DFT results

When the Li_Mg defect in cubic MgHg3Se4 (P-43m) is calculated with HSE06, the (+/-) thermodynamic transition level above the valence band edge is 0.24 eV and the (+/-) thermodynamic transition level below the conduction band edge is 0.53 eV. We ran r2SCAN on the (101) face of orthorhombic SrMgSn (Pnma) (SrSn-terminated, with Sr beneath) and found that its E_vac − E_F is 2.62 eV. We ran r2SCAN+rVV10 with HSE06 band edges on Cr on Na's site in Na2AuSb (Cmcm) (in the growth that favours it most) and found that its ΔE_f(q = +2) with the Fermi energy at the VBM is 1.27 eV, its ΔE_f(q = +1) with the Fermi energy at the VBM is 0.96 eV and its ΔE_f(q = 0) with the Fermi energy at the VBM is 1.18 eV. We ran r2SCAN on the (111) face of triclinic AgRhF6 (P-1) (terminated by 0.5 F (out of AgRhF2), with a half layer of F, a half layer of AgRhF2, a half layer of F, 2 F, AgRhF1.5 (out of AgRhF2) and 2 F beneath) and found that its specific surface energy is 0.32 J/m². When the Cr_V defect in monoclinic LaVO4 (lanthanum vanadate) (P21/c) is calculated with r2SCAN with HSE06 band edges (remark: Its formation energy is below zero at every Fermi level, so either the crystal takes up this defect in bulk, or a competing phase that would limit it isn't listed), the PL band width W(300 K) for hole capture by the 0 state is 0.71 eV. When the (011) face of parakeldyshite (Na2ZrSi2O7) (Na-terminated, with O beneath) is calculated with r2SCAN, the occupied surface-state level above the bulk VBM is 1.17 eV, the depth of empty surface states below the conduction band minimum is 0.67 eV and the direction-averaged surface stress (tensile positive) is -0.3 N/m. When the N_C defect in 8H-silicon carbide (2b site (1/3, 2/3, 0.84)) is calculated with r2SCAN with HSE06 band edges (remark: further charges may be stable), the (+/0) thermodynamic transition level above the valence band edge is 2.60 eV and the (+/0) thermodynamic transition level below the conduction band edge is 0.05 eV. When SiC (4H, P63mc) is measured, the defect level below the conduction band is 0.052 eV (for N, donor). When SiC (6H, P63mc) is measured, the defect level below the conduction band is 125 meV, or 0.125 eV (for N, donor). We ran r2SCAN on the (10-14) face of rhombohedral Ag2Nb4O11 (R-3c) (terminated by 2 O, with Nb2O beneath, from the bulk band edges) and found that its electron affinity is 4.26 eV. When interstitial H in BaS2 (C2/c) (in the growth that favours it most) is calculated with r2SCAN+rVV10 with HSE06 band edges, the formation energy with the Fermi level at midgap is 1.82 eV. We ran r2SCAN on a random alloy of ZrC0.233N0.767 (Fm-3m) and found that its cell volume per atom is 12.3 A^3/atom. When the Zn_Ga-C_O associate in monoclinic gallia is calculated with r2SCAN (remark: the host may rearrange around C_O–Zn_Ga(+5); C_O–Zn_Ga(+5) may not be converged), the metastable (5+/4+) thermodynamic transition level above the valence band edge is 1.21 eV. We ran r2SCAN with HSE06 band edges on the Fe_Mg defect in trigonal Mg2CdO3 (P-3m1) and found that its FWHM at room temperature of the luminescence from electron capture by a centre of charge +2 is 0.69 eV. When a configurationally random alloy of Cd0.509Zn0.491S (F-43m) is calculated with r2SCAN, the energy of mixing is 16.2 meV per atom, the alloy interaction parameter is 0.130 eV per shared site, the density is 4.51 g/cm3 and the relative excess volume V^E/V_Vegard is -0.3 %. When the (110) surface of AgInCr4Se8 (F-43m) (ending in half a plane of Se over AgInCr2Se4, from the bulk band edges) is calculated with r2SCAN, the electron affinity is 5.55 eV. We ran r2SCAN on the (100) face of monoclinic Ag4OF2 (C2/m) (terminated by a half layer of F, with 2 Ag beneath) and found that its E_vac − E_F is 7.04 eV. We ran r2SCAN with HSE06 band edges on Al on Ge's site in Mg2GeO4 (Pnma) (remark: further charges may be stable) and found that its no-phonon line energy for electron trapping by the defect in charge state 0 is 3.40 eV, its Franck–Condon relaxation energy on electron trapping by the 0 charge state is 1.33 eV, its ⟨ħω⟩ (e⁻ capture, initial q = 0) is 64 meV, its lower bound on the Huang–Rhys factor S for electron capture in charge state 0 is 20.6, its classical electron capture barrier for charge state 0 is 0.80 eV and its PL peak position for radiative electron capture by the 0 charge state is 2.07 eV.